| crystal | case | functional | remark | result |
|---|---|---|---|---|
| monoclinic (P21/c) ZrO2 with Si on 6.25% of the cation sites | clamped to the polar phase's (001) plane at -1% biaxial strain, in its own lowest orientation, one quasi-random Zr30Si2O64 cell | r2SCAN+rVV10 | the monoclinic phase is strongly distorted | effective coordination number (ECN) of Si 4.0; average bond length of Si 1.662 Å; effective coordination number (ECN) of Zr 6.5; average bond length of Zr 2.129 Å; effective coordination number (ECN) of O 3.0; average bond length of O 2.073 Å |
| rutile TiO2/SiO2 (101) superlattice | alternating blocks of 1 and 1 cation layers, unstressed cell, SG P21 | r2SCAN+rVV10 | not checked against measurements | ECN of Si 5.9; maximum Si displacement from the ideal position 0.05 Å; maximum O displacement from the ideal position 0.16 Å |
| polar Pca2₁ phase of ZrO2 with 3.12 cat.% Si | zero stress, one Zr31SiO64 special quasirandom structure (SQS) | r2SCAN+rVV10 | - | effective coordination number (ECN) of Si 4.9; average bond length of Si 1.789 Å; effective coordination number (ECN) of Zr 6.6; average bond length of Zr 2.139 Å; effective coordination number (ECN) of O 3.2; average bond length of O 2.117 Å |
| tetragonal (P42/nmc) HfO2 with Si on 6.25% of the cation sites, with the dopants filling adjacent cation planes in turn, normal to the polar phase's b axis | stress-free, Hf30Si2O64 cell | r2SCAN+rVV10 | - | effective coordination number (ECN) of Si 4.0; average bond length of Si 1.666 Å; effective coordination number (ECN) of Hf 6.6; average bond length of Hf 2.134 Å; effective coordination number (ECN) of O 3.0; average bond length of O 2.071 Å |
| rutile TiO2/SiO2 (100) superlattice | P2/m phase, 7/1 cation-layer periodicity, no external stress | r2SCAN+rVV10 | not checked against measurements | ECN of Si 5.8; maximum Si displacement from the ideal position 0.00 Å; maximum O displacement from the ideal position 0.21 Å |
| orthorhombic antipolar HfO2 (space group No. 61, Pbca) containing silicon on 9.38% of its cation sites | zero stress, one Hf29Si3O64 special quasirandom structure (SQS) | r2SCAN+rVV10 | - | effective coordination number (ECN) of Si 4.8; average bond length of Si 1.754 Å; effective coordination number (ECN) of Hf 6.7; average bond length of Hf 2.127 Å; effective coordination number (ECN) of O 3.0; average bond length of O 2.060 Å |
| Pca2_1 Hf0.5Zr0.5O2:Si with 3.12% Si on the cation sublattice and 3.12% uncompensated O vacancies on the O sublattice | zero stress, one Zr16Hf15SiO62 special quasirandom structure (SQS) | r2SCAN+rVV10 | - | effective coordination number (ECN) of Si 2.0; average bond length of Si 1.793 Å; effective coordination number (ECN) of Hf 6.6; average bond length of Hf 2.129 Å; effective coordination number (ECN) of Zr 6.6; average bond length of Zr 2.142 Å |
| orthorhombic antipolar Hf0.5Zr0.5O2 (space group No. 61, Pbca) containing silicon on 6.25% of its cation sites | epitaxially strained to the (111) plane of the polar phase at +1% biaxial strain, in its own lowest-energy orientation, single Hf15Zr15Si2O64 SQS | r2SCAN+rVV10 | - | effective coordination number (ECN) of Si 4.3; average bond length of Si 1.724 Å; effective coordination number (ECN) of Hf 6.7; average bond length of Hf 2.138 Å; effective coordination number (ECN) of Zr 6.7; average bond length of Zr 2.154 Å |
| tetragonal (P42/nmc) HfO2 doped with 12.5 cation% Si clustered on neighboring cation sites | relaxed lattice, Hf28Si4O64 simulation cell | r2SCAN+rVV10 | the tetragonal cell is distorted, and is tetragonal only on average | effective coordination number (ECN) of Si 4.6; average bond length of Si 1.710 Å; effective coordination number (ECN) of Hf 6.6; average bond length of Hf 2.127 Å; effective coordination number (ECN) of O 2.9; average bond length of O 2.028 Å |
| tetragonal (P42/nmc) Hf0.5Zr0.5O2 with Al on 6.25% of the cation sites, Si on 3.12% of the cation sites and compensating vacancies on 1.56% of the O sites | stress-free, one quasi-random Zr15Hf14Al2SiO63 cell | r2SCAN+rVV10 | the tetragonal cell is distorted, and is tetragonal only on average | effective coordination number (ECN) of Si 4.0; average bond length of Si 1.639 Å; effective coordination number (ECN) of O 3.1; average bond length of O 2.082 Å |
| rutile TiO2/SiO2 (001) superlattice | C2/m phase, 5/1 cation-layer periodicity, no external stress | r2SCAN+rVV10 | not checked against measurements | ECN of Si 5.9; maximum Si displacement from the ideal position 0.00 Å; maximum O displacement from the ideal position 0.15 Å |
| tetragonal P42/nmc HfO2 with Si and Ce substituting 6.25% and 6.25% of the cations, respectively | zero stress, one Hf28Si2Ce2O64 special quasirandom structure (SQS) | r2SCAN+rVV10 | the tetragonal cell is distorted, and is tetragonal only on average | effective coordination number (ECN) of Si 4.0; average bond length of Si 1.657 Å; effective coordination number (ECN) of Hf 6.2; average bond length of Hf 2.117 Å; effective coordination number (ECN) of Ce 7.2; average bond length of Ce 2.291 Å |
| Pca2_1 HfO2:Si with 6.25% Si on the cation sublattice and 3.12% uncompensated O vacancies on the O sublattice | zero stress, one Hf30Si2O62 special quasirandom structure (SQS) | r2SCAN+rVV10 | - | effective coordination number (ECN) of Si 5.4; average bond length of Si 1.797 Å; effective coordination number (ECN) of Hf 6.4; average bond length of Hf 2.122 Å; effective coordination number (ECN) of O 3.2; average bond length of O 2.083 Å |
| tetragonal (P42/nmc) ZrO2 with Si on 12.5% of the cation sites, the dopants occupying adjacent cation planes in turn, normal to the c axis of the polar phase | relaxed lattice, Zr28Si4O64 simulation cell | r2SCAN+rVV10 | - | effective coordination number (ECN) of Si 4.0; average bond length of Si 1.664 Å; effective coordination number (ECN) of Zr 6.5; average bond length of Zr 2.140 Å; effective coordination number (ECN) of O 2.7; average bond length of O 2.015 Å |
| tetragonal Hf0.5Zr0.5O2 (P42/nmc) whose cation sites are 6.25% La and 3.12% Si and whose O sites are 1.56% vacant for charge compensation | zero stress, one Zr15Hf14La2SiO63 special quasirandom structure (SQS) | r2SCAN+rVV10 | the tetragonal cell is distorted, and is tetragonal only on average | effective coordination number (ECN) of Si 4.0; average bond length of Si 1.668 Å; effective coordination number (ECN) of O 3.2; average bond length of O 2.118 Å |
| tetragonal P42/nmc ZrO2 with Si and Sn substituting 6.25% and 6.25% of the cations, respectively | zero stress, one Zr28Si2Sn2O64 special quasirandom structure (SQS) | r2SCAN+rVV10 | the tetragonal cell is distorted, and is tetragonal only on average | effective coordination number (ECN) of Si 4.0; average bond length of Si 1.663 Å; effective coordination number (ECN) of Zr 6.2; average bond length of Zr 2.132 Å; effective coordination number (ECN) of Sn 6.3; average bond length of Sn 2.094 Å |